First-principles data

Compound; Symmetry; Method; Volume per atom [Å^3/atom]
ordered ZnS0.4Se0.2Te0.4; R3m; HSE06 hybrid DFT; 24.1
YBiO3; R-3; DFT (PBEsol); 15.1
PbCdZn2Se4; I-4; MACE-MPA-0+D3(BJ) (machine-learned potential); 27.8
FeCo2Pt5Ni2; P2/m; r2SCAN meta-GGA; 13.4